| Crystal | Space group | Functional | Hg-site bond length averaged over the 3 nearest neighbours [Å] |
|---|---|---|---|
| monoclinic Hg1 Pb1 Se2 | Cm, #8 | r²SCAN+rVV10 | 2.626 |